Computed values

| compound | symmetry | functional | E_f [eV atom⁻¹] |
|---|---|---|---|
| Sr2FeTiO6 | P4/mmm | r2SCAN+U | -2.84 |